Simulation summary

* amorphous InGaZnO4, Ga atom (bonded to 5 O; 3.18 Å from the defect) at an O vacancy (charge +2; the missing O was bonded to 2 In and 1 Ga; nearest metals Ga at 2.4 Å, In at 2.5 Å, In at 2.5 Å, Ga at 3.0 Å and Zn at 3.1 Å): HSE06 on r2SCAN geometries (remark: such values missed their lab check; a learned potential made the glass) gallium-71 quadrupolar coupling C_Q 5.5 MHz
* Ga₂O₃ in the amorphous phase, Ga atom (bonded to 4 O; 1.94 Å from the defect) at an O vacancy (charge 0; the missing O was bonded to 3 Ga; nearest metals Ga at 1.6 Å, Ga at 1.6 Å, Ga at 1.9 Å, Ga at 3.4 Å and Ga at 3.5 Å): HSE06 on r2SCAN geometries (remark: such values missed their lab check; a learned potential made the glass) gallium-71 quadrupolar coupling C_Q -23.0 MHz